Simulation summary

Formula & Space group & Case & Functional & Remark & Theoretical VBM–CBM gap [eV] & lab value \\
\hline
tetragonal Ag$_2$GaBS$_4$ & I$\bar{4}$ & - & PBEsol0 & - & 3.43 & - \\
orthorhombic WAlO$_4$ & Cmmm & - & vdW-DF-cx & - & 0.00 & - \\
tetragonal CaTaNO2 & #140 & - & DSH & - & 2.82 & CaTaNO2 (perovskite, Pnma): band gap = 2.4 eV \\
tetragonal AgPbTeF & P4/nmm & at 6 GPa & r2SCANh & - & 1.46 & - \\
cubic PtGe$_2$ & Fm$\bar{3}$m & - & HSE & - & 0.00 & PtGe2 (Pnnm): band gap = 0 eV (metallic, no gap) \\
tetragonal Ag$_2$ZnSiTe$_4$ & I$\bar{4}$ & - & HSE & - & 1.56 & - \\
orthorhombic Ti$_3$TaO$_7$ & C222$_1$ & - & TASK & - & 0.00 & - \\
rhombohedral Ga$_4$Al$_3$PAs$_6$ & R3m & +1.5% uniaxial strain along [0001] & DD-r2SCANH & - & 1.80 & - \\
hexagonal CsLaO$_2$ & P6$_3$/mmc & - & HSE & - & 4.24 & - \\
monoclinic Ag$_2$MnSiS$_3$Se & Cm & - & DSH & - & 2.39 & - \\
B20 CoSi & P2$_1$3 & +1.2% uniaxial strain along [110] & HSE & - & 0.00 & - \\
antifluorite Mg$_2$C & - & - & HSE & - & 1.40 & - \\
monoclinic Ga$_2$Sc$_3$N$_5$ & C2/m & - & HSE & - & 1.93 & - \\
NiZnAl & P42/mmc & on the lattice of NiZnGa & HSE & - & 0.00 & - \\
cubic Hf$_4$Au$_4$InGa$_3$ & P$\bar{4}$3m & - & HSE & - & 0.74 & - \\
cubic NaAg$_3$HfS$_4$ & P$\bar{4}$3m & +1.12% shear strain between [001] and [110] & HSE & - & 2.40 & - \\
alpha-SnSe & Pnma & - & HSE & - & 1.03 & band gap = 0.9 eV (Pnma, indirect) \\
w-BN & P6$_3$mc & +1% biaxial strain in the (11-20) plane & HSE & - & 6.63 & unstrained BN (h-BN, P63/mmc): band gap = 6.1 eV \\
rhombohedral Sc$_2$SnSb & R$\bar{3}$m & on the lattice of Sc2SnAs & HISS & - & 0.00 & - \\
Ir2CrGaO8 & Immm & - & r²SCAN & - & 0.00 & - \\
monoclinic Li$_2$HfO$_3$ & C2/m & - & HSE & - & 6.36 & - \\
H4PF & P-43m & - & r2SCANh & - & 6.50 & - \\
tetragonal SnSi$_3$ & P$\bar{4}$m2 & -1.5% uniaxial strain along [100] & evGW0@r2SCAN & - & 0.61 & - \\
orthorhombic CoCuTi$_2$ & Imm2 & on the lattice of CoCuAl2 & HSE12s & doubtful: it relaxed to a cell whose proportions differ from the given one's by over 8% & 0.00 & - \\
orthorhombic Hf$_2$N$_2$S & Immm & - & HSE03 & - & 2.94 & - \\
monoclinic Mo$_2$InGaO$_6$ & Pm & - & HSE12s & doubtful & 0.92 & - \\
zinc blende AlAs & - & +2% biaxial strain in the (111) plane & rMGGAC & - & 2.13 & unstrained AlAs (F-43m): band gap = 2.17 eV (298 K) \\
CsRb2InBr4 & P2/m & +1.2% uniaxial strain along [010] & HSE & - & 4.00 & - \\
cubic MnZn$_3$Se$_4$ & P$\bar{4}$3m & - & r²SCAN & - & 1.58 & - \\
rhombohedral ZnAlSbTe & R3m & - & HSE & - & 1.99 & - \\
trigonal NiBiTe & P3m1 & - & HSE & - & 0.00 & - \\
tetragonal Rb$_2$Ca$_2$SbBi & P4mm & +3% uniaxial strain along [100], other dimensions held & GGA-PBEsol & - & 1.15 & - \\